Computed values

* diamond-cubic germanium, diffusion of interstitial nitrogen, q = -1: RPA+ on HSE06's orbitals (remark: At the lowest form or the saddle a carrier is only weakly bound, and spreads over much of the supercell; HSE06's gap at that k-point is only 0.19 eV in one structure, and the RPA is unsure at small gaps; The program warned of excitonic_instability and gap_may_close) migration energy for three-dimensional diffusion 0.78 eV